Compound & Symmetry & Theory & Remark & net magnetic moment μ [μB per atom] \\
\hline
FeGaGe$_{2}$ & P$\bar{3}$m1, no. 164 & DFT (r2SCAN) & the magnetic order is undecided & 0.58 \\
Ba$_{4}$CoFeN$_{4}$ & P4/mmm, no. 123 & DFT (r2SCAN) & the magnetic order is undecided & 0.50 \\